Calculated properties

When Sc<sub>4</sub>Au<sub>3</sub>Tl (R-3m) (at 3 GPa) is calculated with DFT (PBEsol), the density of states within about 0.2 eV of the Fermi level is 0.854 states/eV per atom.
When CuAu-ordered copper aluminum diselenide is calculated with rMS-RPBEl, the formation energy is -0.6 eV/atom.
We ran DFT-LDA on LiScC (F-43m) (+1% uniaxial strain along [111]) and found that its volume is 12 Å³/atom.
We ran r2SCAN meta-GGA on Sr2SeTe (R-3m) and found that its shear modulus (Hill average) is 25.71 GPa, its Young's modulus (Hill average) is 63.34 GPa, its elastic constant C11 is 71.25 GPa, its elastic constant C12 is 20.15 GPa and its elastic constant C13 is 26.49 GPa.